Computed values

We ran r2SCAN on germanium dissolved at low concentration in TcSi in Pm$\bar{3}$m and found that its E$_{sol}$(Ge_Si) is 0.19 eV, its E$_{sol}$(Ge_Si) at the solubility limit is 0.37 eV and its volume change per Ge atom substituting for Si is 2.5 Å3.

When the (0001) face of Bi$_{2}$Mn(TeO$_{6}$)(SeO$_{4}$)$_{2}$ in P$\bar{3}$1c is calculated with HSE06, as a correction to r2SCAN+rVV10, the ionization energy I from DFT-HSE06 is 10.31 eV and the hybrid-functional (HSE06) electron affinity at the most stable facet is 7.22 eV.

When Mo$_{3}$Ge$_{6}$H in C2 (without spin polarization) is calculated with r2SCAN, the mean atomic volume is 14.1 Å³/atom.

When a Mn$_\text{Ca}$ center in SrCaU$_{2}$O$_{8}$ in C2/m is calculated with r2SCAN, against HSE06's band edges, the donor level below the CBM is 1.72 eV and the trap depth of the deepest defect level, relative to the nearest band edge is 1.72 eV.

We ran r2SCAN on Ba$_{4}$Al$_{6}$O$_{13}$ in I$\bar{4}$3m and found that its ⟨γ⟩_Wulff is 1.26 J/m^2, its equilibrium morphology flatness is 1, its elongation of the equilibrium crystal habit is 1, its equilibrium crystal shape (ECS) sphericity Ψ is 0.98 and its E$_{f}$ of a 5 nm nanoparticle is -3.092 eV atom⁻¹.

We ran r2SCAN+rVV10, against HSE06's band edges on a P$_\text{S}$ center in MgCdS$_{2}$ in Pna2$_{1}$ and found that its donor level below the CBM is 2.47 eV.

When the (11$\bar{2}$0) face of LiMgSb in P6$_{3}$mc is calculated with r2SCAN+rVV10, the surface energy is 0.66 J/m^2.

When the (210) face of HfGe in Pnma is calculated with r2SCAN, the electron work function is 4.17 eV.

We ran r2SCAN on the (103) face of ScTi$_{2}$N$_{3}$ in Immm and found that its surface energy is 1.45 J/m^2.

We ran r2SCAN on the (10$\bar{1}$2) face of LaPaNi$_{2}$Si$_{2}$ in P$\bar{3}$m1 (without spin polarization) and found that its surface energy is 1.40 J/m^2.

We ran r2SCAN on SrPd$_{2}$Si$_{2}$ in I4/mmm and found that its compression modulus is 100 GPa.

We ran r2SCAN on Zr$_{11}$O$_{6}$ in P31m and found that its shear elastic modulus is 85 GPa and its Young's modulus of elasticity is 216 GPa.

We ran r2SCAN on the (331) face of half-Heusler ZrPtSn (remark: may be polar) and found that its surface energy is 1.94 J/m^2.

When NaTi$_{5}$O$_{4}$ in R$\bar{3}$m is calculated with r2SCAN+rVV10, the maximum magnetic moment on an individual atom is 0.74 μB, the magnetisation μ$_{0M}$ is 0.00 T, the magnitude of the spin polarisation of the Fermi-level density of states is 0.00 % and the energy of the lowest non-ferromagnetic order relative to the ferromagnetic state is -35 meV per magnetic atom.

When the (0001) face of Pa$_{2}$C in P$\bar{3}$m1 is calculated with r2SCAN, the electron work function is 3.22 eV.

When Cs$_{2}$Ba$_{2}$Mn$_{3}$TeO$_{12}$ in P$\bar{3}$m1 is calculated with r2SCAN+U, the mean atomic volume is 15.6 Å³/atom.

We ran r2SCAN+U+rVV10 on beta-copper(II) pyrovanadate and found that its shear elastic modulus is 29 GPa and its Young's modulus of elasticity is 77 GPa.

When Rb$_{2}$BaCa$_{2}$HfO$_{6}$ in C2/m is calculated with r2SCAN+U ΔSCF, scaled to measurement, the est. first 4f-to-5d transition energy of Ce(III) in absorption is 1.92 eV.

We ran r2SCAN on Cu$_{3}$AuAl$_{4}$O$_{8}$ in R$\bar{3}$m and found that its compression modulus is 189 GPa.

We ran r2SCAN on Zr4Mo3C2N2 in I4/mmm and found that its shear elastic modulus is 140 GPa and its Young's modulus of elasticity is 352 GPa.

We ran r2SCAN+rVV10 on Sr$_{3}$TaF$_{11}$ in P2$_{1}$/c and found that its D$_{calc}$ is 5.21 g/cm^3, its energy relative to the most stable decomposition products is 22 meV atom⁻¹ and its cohesive energy of the solid is 5.58 eV atom⁻¹.

We ran the study of doping limits (r2SCAN+rVV10, against HSE06's band edges) on Bi$_{2}$O$_{2}$(TeO$_{3}$) in Aem2 and found that its p-type doping limit above the VBM is 1.42 eV and its n-type doping limit (E$_{CBM}$ − E$_{F}$) is 0.79 eV.

When AlSi$_{2}$B$_{4}$O$_{5}$N$_{4}$(OH) in P$\bar{1}$ is calculated with r2SCAN+rVV10, the electron self-trapping energy is 0.68 eV and the electron polaron level below the CBM is 4.02 eV.

We ran r2SCAN+rVV10 on Lu$_{2}$HfSnS$_{6}$ in Fdd2 and found that its net spin moment is 0.00 Bohr magnetons per atom.